Simulation summary

DFT-PBEsol gives N diffusion in bulk Cu (remark: the same calculation in r2SCAN missed its lab check) an interstitial N hop barrier of 1.08 eV.

DFT-PBEsol predicts that grain-boundary diffusion of N in the Σ9 (114)[1-10] symmetric tilt boundary of bcc Mo (remark: the same calculation in r2SCAN missed its lab check) has an Em(N_i) along [1-10] of 1.41 eV and an Em(N_i) along [22-1] of 3.02 eV.